| formula | symmetry | system | functional | remark | result |
|---|---|---|---|---|---|
| rhombohedral Sn<sub>2</sub>SSe<sub>3</sub> | R-3m | free-standing 2D crystal, number of layers: 2 | LDA | - | electron affinity 5.58 eV |
| D022 TaNi<sub>3</sub> | I4/mmm | (100) face, 5.4 Å thick film | EAM (force field) | - | surface energy σ 2.14 J/m² |
| tetragonal FeIr<sub>4</sub>ZnGa<sub>2</sub> | P4/mmm | neutral antisite Ir on the Ga sublattice (IrGa) (site 1 of 2), 32 atoms per supercell, pure elements as reference | optPBE-vdW | doubtful: it includes the strain energy of another functional's geometry | formation enthalpy 1.94 eV |
| tetragonal AgCu<sub>2</sub>I<sub>4</sub> | P-42m | - | r2SCAN | - | lattice constant a 5.985 Å; unit-cell parameter c 6.365 Å |
| MnP-type WP | - | (110) face, 8.4 Å thick film | HSE06 | - | density of electronic states g(E) within roughly 0.2 eV on either side of the Fermi level 0.389 states/eV per atom |
| AuIn2Sn2Sb | R-3m | (11-20) surface, 8.1 Å film | r2SCAN | - | workfunction 4.38 eV |
| monoclinic In<sub>3</sub>Al<sub>2</sub>P<sub>4</sub>As | C2 | - | mTASK | - | hole effective mass m<sub>h</sub>* harmonically averaged over directions 0.293 m₀ |
| orthorhombic K<sub>2</sub>Li<sub>2</sub>SnTe<sub>4</sub> | Fmm2 | - | LDA | - | hole effective mass m<sub>h</sub>* harmonically averaged over directions 0.615 m₀ |
| tetragonal CaAgF<sub>4</sub> | I4<sub>1</sub>/a | (101) face, 9.9 Å thick film | OFR2 | doubtful: the cells may differ in a second way, such as a distortion that only some of them made, so their differences needn't come from the stated change | computed E<sub>gap</sub> 0.00 eV |
| trigonal FePb<sub>2</sub>C<sub>6</sub>N<sub>6</sub> | P-3 | free-standing 2D crystal, number of layers: 2 | HSE06 | - | computed E<sub>gap</sub> 4.51 eV |
| Sr4Zn3F14 | P-62m | Cl substituting for F (site 4 of 4), 1 in 28 | GAM | - | computed largest E<sub>g</sub> near the Fermi energy 5.301 eV; computed ε(lowest unoccupied) − ε(highest occupied) 5.301 eV |
| triclinic Ga<sub>5</sub>Al<sub>2</sub>As<sub>5</sub>Sb<sub>2</sub> | P1 | - | r2SCAN+D3(BJ) | - | computed largest E<sub>g</sub> near the Fermi energy 0.964 eV; computed ε(lowest unoccupied) − ε(highest occupied) 0.964 eV |